SbTeSe₄(001) surface [P2/m] was studied in r2SCAN+rVV10, where its work function equals 5.4 eV.
The (100) surface of WRh [Pmma] was studied in PBEsol, where its work function equals 5.0 eV.
Within r2SCAN, HfIn(110) surface [P4/mmm] is found to have a work function of 4.0 eV.
Within r2SCAN, the (10-11) surface of TbGa3 [P63/mmc] is found to have a work function of 4.1 eV.